Within r2SCAN, the (110) surface of BiMnO3 in C2/c (ending in Mn over O) is found to have a WF of 2.99 eV.
Within HSE06, Sc on Mg's site next to a vacancy of Mg in MgO in Fm-3m is found to have a trap level E_t − E_v (+1/+2) of 0.04 eV, a trap depth E_c − E_t (+1/+2) of 6.50 eV, a trap level E_t − E_v (0/+1) of 0.38 eV, a trap depth E_c − E_t (0/+1) of 6.16 eV, a trap level E_t − E_v (-1/0) of 0.74 eV and a trap depth E_c − E_t (-1/0) of 5.80 eV.
A (11-20)-oriented surface of Ni2Ge (dinickel germanide) in P6_3/mmc, hexagonal (Ni2Ge-terminated, with Ni2Ge beneath) was studied in r2SCAN, where its average surface stress (f_xx + f_yy)/2 (positive in tension) equals 4.6 N/m.
double perovskite Ca2NiWO6(001) surface (terminated by half a layer of Ca2O2, with 2 O beneath, from the bulk band edges) was studied in HSE06, where its electron affinity χ equals 0.74 eV.
A (100)-oriented surface of barium lanthanum aluminum telluride Ba2LaAlTe5 in Cmc2_1, orthorhombic (Ba2LaAlTe5-terminated, with Ba2LaAlTe5 beneath, from the bulk band edges) was studied in HSE06, where its VBM depth below vacuum equals 4.93 eV.
A N-on-O substitution (N_O) in Pb5ZrTi4O15 (PZT 20/80) in Cmm2, orthorhombic (8f (0.25, 0.35, 0.35), growth conditions giving the lowest defect formation energy) was studied in r2SCAN with HSE06 band edges, where its formation energy for E_F in the middle of the band gap equals 2.54 eV.
Within r2SCAN+rVV10 with HSE06 band edges, As on Se's site in In4Se3 in Pnnm (site 4g at 0.35 0.1 0) is found to have a trap level E_t − E_v (-1/0) of 0.01 eV and a trap depth E_c − E_t (-1/0) of 0.59 eV.
Ba3Sr3As2P4(10-11) surface in P-62m, hexagonal (terminated by half a layer of Sr, with Ba beneath, from the bulk band edges) was studied in r2SCAN+rVV10, where its electron affinity χ equals 2.04 eV.
A B-on-C substitution (B_C) in SiC (silicon carbide) in P6_3mc, hexagonal (2a position (0, 0, 0.17), optimal growth conditions for forming this defect) was studied in r2SCAN with HSE06 band edges, where its defect formation energy ΔH_D,q (q = +1, E_F = E_V) equals 1.43 eV, its defect formation energy ΔH_D,q (q = 0, E_F = E_V) equals 1.90 eV and its defect formation energy ΔH_D,q (q = -1, E_F = E_V) equals 2.92 eV.
Within HSE06, the Al-As pair (Al_Si–As_Si) in α-quartz silica (remark: shallow levels aren't counted) is found to have an upper limit of the stable charge-state range of 1 e and a minimum stable defect charge q of -2 e.
Within r2SCAN+U+rVV10, (NH4)2VOF4(010) surface in Pna2_1, orthorhombic (H-terminated, with H (out of NH2), NH (out of NH2) and F beneath) is found to have a V magnetic moment (topmost sites, within atomic spheres) of 0.73 Bohr magnetons.
Within r2SCAN+rVV10 with HSE06 band edges, a Pm-on-Ba substitution (Pm_Ba) in Ba4SeS3 in Cmmm, orthorhombic (4g site at (0.24, 0, 0), under growth conditions most favorable to the defect) (remark: further charges may be stable) is found to have a formation energy for E_F in the middle of the band gap of -0.97 eV.
Within DD-RSH-CAM, a Ga-on-Ge antisite (Ga_Ge) in α-Ga4GeO8 (remark: further charges may be stable) is found to have a trap level E_t − E_v (0/+1) of 1.63 eV, a trap depth E_c − E_t (0/+1) of 4.33 eV, a trap level E_t − E_v (-1/0) of 2.28 eV and a trap depth E_c − E_t (-1/0) of 3.67 eV.
A Ca-on-La substitution (Ca_La) in LaHPo in P-6m2, hexagonal was studied in r2SCAN with HSE06 band edges (remark: further charges may be stable), where its trap level E_t − E_v (-1/+1) equals 0.94 eV and its trap depth E_c − E_t (-1/+1) equals 1.30 eV.
Within r2SCAN with HSE06 band edges, a F-on-O substitution (F_O) in magnesium cadmium oxide Mg2CdO3 in P-3m1, trigonal (Wyckoff position 1b at (0, 0, 0.5), most favourable chemical potential limit for the defect) (remark: further charges may be stable) is found to have a formation energy for E_F in the middle of the band gap of -0.28 eV.
Within r2SCAN with HSE06 band edges, a S-on-B antisite (S_B) in Tl3BS3 in P2_1/m, monoclinic is found to have a no-phonon line energy for electron trapping by the defect in charge state 0 of 0.99 eV, a reorganisation energy λ for electron capture by a centre of charge 0 of 0.38 eV, a ⟨ħω⟩ (e⁻ capture, initial q = 0) of 28 meV, a classical NMP barrier (e⁻ capture, initial charge state 0) of 0.25 eV, an emission peak energy for radiative electron capture in charge state 0 of 0.61 eV and a spectral width of the emission at room temperature (e⁻ capture, initial q = 0) of 0.35 eV.
A random solid solution of LaV0.25Y0.75O3 in P2_1/c, monoclinic was studied in HSE06, where its calculated VBM–CBM gap equals 3.09 eV.
A (110)-oriented surface of cobalt nickel silicide Co7NiSi16 in Fm-3m, cubic (Co3NiSi8-terminated, with Co4Si8 beneath and, on the other side, Co4Si8-terminated, with Co3NiSi8 beneath) was studied in r2SCAN, where its avg. surface energy γ_s equals 1.92 J m-2 and its isotropic part of the mean tensile surface stress equals 2.4 N/m.
Within r2SCAN, the (110) surface of ullmannite-type IrSbSe in P213 (ending in Se over Ir2SbSe, from the bulk band edges) is found to have a VBM depth below vacuum of 5.43 eV.
The (110) surface of Ga2TeSe2 in I41md (ending in half a plane of Se over Ga) was studied in r2SCAN+rVV10, where its surface energy per unit area equals 0.54 J m-2.
Cu vacancy in Cu2CdSnS4 in Pmn21 was studied in HSE06, where its trap level E_t − E_v (-1/0) equals 0.07 eV and its trap depth E_c − E_t (-1/0) equals 1.06 eV.
Within HSE06, a missing O atom (v_O) in PtOF2 in Pca2_1, orthorhombic (remark: further charges may be stable) is found to have a trap level E_t − E_v (-1/0) of 1.32 eV and a trap depth E_c − E_t (-1/0) of 1.10 eV.
Within DD-RSH-CAM, interstitial H in Zn5Te4S in Imm2 is found to have a trap level E_t − E_v (-1/+1) of 1.27 eV and a trap depth E_c − E_t (-1/+1) of 1.09 eV.
RuBrCl5 in C2/c, monoclinic was studied in r2SCAN+rVV10, where its V/N equals 25.3 A^3/atom.